Calculated properties

Crystal & Space group & Method & Result \\
\hline
Hf3AlB4 & Pmmm & DFT (r2SCAN) & Hf 5d projected DOS at the Fermi level (states/eV per Hf atom) 0.45; Al 3p projected DOS at the Fermi level (states/eV per Al atom) 0.17; B 2p projected DOS at the Fermi level (states/eV per B atom) 0.092 \\
K3Tb3ThSe8 & R-3m & r²SCAN+rVV10 & effective mass of conduction electrons within the a–b plane 0.66 m_0; effective mass of electrons along the crystallographic c axis 0.86 m_0 \\
LaAg3S3 & R-3 & DFT (r2SCAN) & mean Bader charge on silver atoms 0.38 e; mean Bader charge on lanthanum atoms 1.88 e; mean Bader charge on sulfur atoms -1.00 e \\
C$_8$H$_6$O$_2$N$_2$S$_4$ & #2 & r²SCAN+rVV10 shifted to the HSE06 gap & refractive index at 589 nm in a direction 34° from the a axis 1.70; index of refraction at 589 nm along a principal axis tilted 33° from b 2.06; principal refractive index at 589 nm (axis inclined 27° to c) 3.96 \\